{"compound": "α-cristobalite SiO2(101) surface with 4.9 single silanol groups/nm²", "system": "reaction O-SiH2(NHtBu)* + H2O2 → O-SiH(NHtBu)(OH)* + H2O (oxidant's insertion; following O-H* + SiH2(NHtBu)2 → O-SiH2(NHtBu)* + tBuNH2; the grafted Si is bonded to one O of the surface), 1.63 nm² cell", "method": "r2SCAN+rVV10", "lower limit of the transition-state imaginary vibrational frequency [cm⁻¹]": 489}